First-principles data

hexagonal AgMnO<sub>2</sub> (P6<sub>3</sub>/mmc); PBEsol; net magnetization 0.6 μB/atom
rhombohedral SbAsFeGaO<sub>6</sub> (R3), 1 + 1 superlattice; LDA (remark: not the ground state); net magnetization 0.5 μB/atom
PdCoSi2 (Pmmn); optB88-vdW; net magnetization 0.1 μB/atom
Mn3Sn (P63/mmc); PBE; net magnetization 1.3 μB/atom
rhombohedral As<sub>2</sub>FeGaO<sub>6</sub> (R3m); PBE+rVV10L+U (remark: not the ground state); net magnetization 0.5 μB/atom
tetragonal CoNiCu<sub>2</sub>Al<sub>4</sub> (P4/mmm), 2 + 2 superlattice; PBEsol; net magnetization 0.1 μB/atom
trigonal CdMnO<sub>2</sub> (P3m1); optB88-vdW (remark: not the ground state); net magnetization 1.2 μB/atom
tetragonal MnFeNi<sub>2</sub> (I-4m2); PBEsol (remark: not the ground state); net magnetization 0.5 μB/atom